{"compound": "TiN (100), bare", "system": "MoOCl4 adsorbed on a full inhibitor layer of ethanol (bound by EtOH → C2H5O* + ½ H2; 6.7 per nm²), less one molecule per cell,, 1.78 nm² cell, gas at 10 Pa", "method": "transition-state theory on r2SCAN+rVV10", "remark": "not checked against measurements; with estimated vibrations", "common logarithm of the fraction of sites occupied by the intact molecule at equilibrium at 400 °C, disregarding reactions": 0.0}